First-principles data

KMg2Cd2As3(10-14) (space group R-3m) by r2SCAN meta-GGA (remark: on (10−14), N next to Mg, H to As) => final-state energy for NH3 dissociation onto adjacent sites (r2SCAN) -0.03 eV
NbFeAl(100) (space group Amm2) by r2SCAN meta-GGA (remark: on the Nb side of (100), N next to Al and Nb, H to Nb) => final-state energy for NH3 dissociation onto adjacent sites (r2SCAN) -1.70 eV
Na2Ag5Zn5(001) (space group Pmmm) by r2SCAN meta-GGA (remark: on the NaZn side of (001), N next to Na and Zn, H to Zn) => final-state energy for NH3 dissociation onto adjacent sites (r2SCAN) -0.64 eV
Sc4AsSe4(001) (space group I4/m) by r2SCAN meta-GGA (remark: on (001), N next to Sc, H to As) => final-state energy for NH3 dissociation onto adjacent sites (r2SCAN) -0.04 eV